Calculated properties

orthorhombic TiSc2Mg in Cmmm, no. 65 by HSE06 → calculated band-gap energy 0.00 eV
monoclinic ordered Sn0.5Si0.5SSe in C2, no. 5 by r²SCAN → E_form -0.54 eV/atom
tetragonal ordered Mg0.5Cd0.5Se in P-4m2, no. 115, +0.75% (100) biaxial strain by r²SCAN → strain energy 0.765 meV atom⁻¹, average in-plane stress (tensile positive) 0.593 GPa
cubic PtNiV6 in Pm-3, no. 200, fixed Ta6NiPt cell by LAK → DOS within ~0.2 eV of EF 1.550 states/eV per atom